a Ga vacancy with added 3 H near the interface of amorphous Al2O3 on amorphous InGaZnO4, 0.4 Å into the amorphous InGaZnO4 from interface 1 by TASK (remark: one site in one model; a metastable level in HSE06; the same calculation in HSE06 missed its lab check) → +2/+1 CTL referenced to the VBM of amorphous InGaZnO4 0.08 eV
near-interface oxygen vacancy in a-SiO2/a-InGaZnO4, structural model 2, 5.7 Å into the amorphous SiO2 from interface 2, at a site bonded to 2 Si by HSE06 (remark: one site in one model; one charge is only metastable; not converged with the cell's size; this method missed its lab check) → +2/+1 CTL referenced to the VBM of amorphous InGaZnO4 2.80 eV, E_C − E_t (+2/+1, a-InGaZnO4) -0.18 eV, +2/+1 CTL referenced to the VBM of amorphous SiO2 3.84 eV, E_C − E_t (+2/+1, a-SiO2) 3.63 eV